DFT results

| Crystal | Space group | Case | Method | Remark | Result |
|---|---|---|---|---|---|
| alpha-beryllium chloride | - | - | r2SCAN+D3(BJ) | - | conduction-band effective mass 0.62 mₑ |
| AlB₅N₆ | Amm2, No. 38 | - | PBE+D3(BJ) | - | calculated band-gap energy 2.31 eV |
| MoSeTe | P-6m2 | +2.25% biaxial strain in the (0001) plane, other dimensions held | rev-vdW-DF2 | doubtful: the gap is so narrow that the bands may be inverted | directionally averaged hole effective mass (harmonic mean) 0.867 mₑ |
| ordered KGeCl₁.₅Br₁.₅ | P-4m2, No. 115 | - | DFT-LDA | doubtful: it includes the strain energy of another functional's geometry | E_form -1.36 eV per atom |